Computed values

formula; space group; case; method; result
monoclinic Cd3 S5 Se1 Zn3; Cm; +1% (001) biaxial strain, out-of-plane dimension fixed; Stillinger-Weber (force field); "energy relative to the unstrained cell 2.363 meV/atom; mean in-plane stress, positive in tension 1.644 GPa"
trigonal ordered Ga0.5Al0.5N; P3m1; -2% (0001) biaxial strain; PET-OMat-S (machine-learned potential); "energy relative to the unstrained cell 12.67 meV/atom; mean in-plane stress, positive in tension -9.358 GPa"
monoclinic Cd1 O3 S1 Zn3; Pm; +1.5% (001) biaxial strain, out-of-plane dimension fixed; PET-OMat-S (machine-learned potential); "energy relative to the unstrained cell 3.597 meV/atom; mean in-plane stress, positive in tension 2.392 GPa"
cubic Ge7 Ni16 Ti6; Fm-3m; +3.6% (110) biaxial strain, out-of-plane dimension fixed; PET-MAD-S 1.6 (machine-learned potential); "energy relative to the unstrained cell 37.40 meV/atom; mean in-plane stress, positive in tension 12.39 GPa"
pyrochlore Y2Hf2O7; Fd-3m; -3% (001) biaxial strain, out-of-plane dimension fixed; MACE-MPA-0+D3(BJ) (machine-learned potential); "energy relative to the unstrained cell 36.26 meV/atom; mean in-plane stress, positive in tension -15.93 GPa"
In3GaP4; Cm; -0.5% uniaxial strain along [001]; r2SCAN meta-GGA; "energy relative to the unstrained cell 0.220 meV/atom; uniaxial stress, positive in tension -0.528 GPa"
HfTiZr2O8; I-42m; +2.25% biaxial strain in the (001) plane; PET-OMat-S (machine-learned potential); "energy relative to the unstrained cell 16.08 meV/atom; mean in-plane stress, positive in tension 9.887 GPa"
trigonal ordered W0.5Mo0.5Al5; P312; uniaxial strain ∥ [11-20]: -1.5%, transverse dimensions constant; EAM (force field); "energy relative to the unstrained cell 1.424 meV/atom; uniaxial stress, positive in tension -1.877 GPa"